Computed values

According to DFT-r2SCAN, FeZn₇ (space group Fm-3m) has a maximum local magnetic moment of 2.73 Bohr magnetons, a saturation magnetisation μ_0M_s of 0.27 T, an abs(P(EF)) of 1 % and a magnetic energy difference ΔE = E_other − EFM (lowest-energy other order) of 13 meV per magnetic atom.